Computed values

rev-vdW-DF2 + harmonic transition-state theory gives outward H diffusion at Ru(10-11) (the most weakly bound atom of an adsorbed layer of 15.1 H atoms/nm² (10 per cell), with the others left on the surface, from its most stable site up to 2.15 Å deep to that on the surface, no tunneling) (remark: not checked against measurements; the saddle leads to a state with another adatom moved) a decadic logarithm of the 200 °C rate coefficient in s⁻¹ of 7.7, a decadic logarithm of the 300 °C rate coefficient in s⁻¹ of 8.6 and a decadic logarithm of the 400 °C rate coefficient in s⁻¹ of 9.3.
r2SCAN+rVV10 + harmonic transition-state theory on rescaled rev-vdW-DF2 geometries and vibrations gives outward diffusion of N at the ferromagnetic Co(0001) surface (the most weakly bound atom of an adsorbed layer of 4.2 N atoms/nm² (2 per cell), with the others left on the surface, from its most stable site up to 2.15 Å deep to that on the surface) (remark: not checked against measurements; a lower route may have been missed) a decadic logarithm of the 200 °C rate coefficient in s⁻¹ of 4.0, a decadic logarithm of the 300 °C rate coefficient in s⁻¹ of 5.5 and a decadic logarithm of the 400 °C rate coefficient in s⁻¹ of 6.7.
BEEF-vdW + harmonic transition-state theory on rescaled rev-vdW-DF2 geometries and vibrations gives the outward C diffusion step at the Ti5Si3(0001) surface terminated by Si and Ti (2.1 C atoms/nm², from its most stable site 2.15 to 4.3 Å deep to that up to 2.15 Å deep) (remark: not checked against measurements) a decadic logarithm of the 200 °C rate coefficient in s⁻¹ of -22.7, a decadic logarithm of the 300 °C rate coefficient in s⁻¹ of -16.5 and a decadic logarithm of the 400 °C rate coefficient in s⁻¹ of -12.1.